Computed values

We ran r²SCAN on Na9AcSi4S12 (space group C2, monoclinic) and found that its E_hull is 0.0 meV/atom, its energy of cohesion is 3.94 eV atom⁻¹, its mass density is 2.67 g/cm³ and its DFT+SOC formation energy is -1.352 eV atom⁻¹.

When BaCuGa3 (space group Cmcm, orthorhombic) is calculated with r²SCAN, the hyperbolic bandwidth is 0.00 eV and the average imaginary part of the interband relative permittivity (800–2500 nm) is 36.